First-principles data

formula, symmetry, method, ρ [g/cc], decomposition energy (negative if stable) [meV/atom], E_coh [eV atom⁻¹]
NbO2I, Ama2, r2SCAN+rVV10, 4.96, 57, 5.66